BaPtIn5 in P4/mmm by HSE06 => density of states within about 0.4 eV of the Fermi level 0.310 states/eV per atom
V4MoPt5 in P4/mmm by optB88-vdW => density of states within about 0.4 eV of the Fermi level 0.868 states/eV per atom
Zr6NO in R-3 by r²SCAN => density of states within about 0.4 eV of the Fermi level 0.636 states/eV per atom
Sr2Pd4Zn3Al in P-4m2 by MGGAC => density of states within about 0.4 eV of the Fermi level 0.367 states/eV per atom
ScPt7 in Fm-3m by PBEsol => density of states within about 0.4 eV of the Fermi level 0.938 states/eV per atom
Ta2WGe6 in C222, Bi substituting for Ge (next to 5 Ge, 2 Ta and 3 W), 1 in 24 by r²SCAN-L => density of states within about 0.4 eV of the Fermi level 0.349 states/eV per atom
ZrPd2 in I4/mmm, neutral Pd on the Zr site (Pd_Zr), 27-atom host supercell by PBEsol => density of states within about 0.4 eV of the Fermi level 0.537 states/eV per atom
In2BiSe4 in Imma, Sb-on-Se substitution (Sb_Se) (next to 1 Bi and 3 In), 1 in every 16 substituted by r²SCAN => density of states within about 0.4 eV of the Fermi level 0.211 states/eV per atom
YCuAl2 in C2/m, neutral Cu vacancy (V_Cu) (site 1 of 2), 36-atom host supercell by r²SCAN => density of states within about 0.4 eV of the Fermi level 0.496 states/eV per atom
Fe13Ge3 in Pm-3m by r²SCAN+rVV10 => density of states within about 0.4 eV of the Fermi level 0.642 states/eV per atom, spin polarisation near the Fermi level -43.88 %, largest spin moment on one atom 2.862 μB
La2Rh3AuGa4 in P-4m2, neutral O interstitial (O_i), 30-atom host supercell by HSE06 => density of states within about 0.4 eV of the Fermi level 0.508 states/eV per atom
W5Mo2 in R-3m, neutral W on the Mo site (W_Mo), 28-atom host supercell by r²SCAN+SOC => density of states within about 0.4 eV of the Fermi level 0.451 states/eV per atom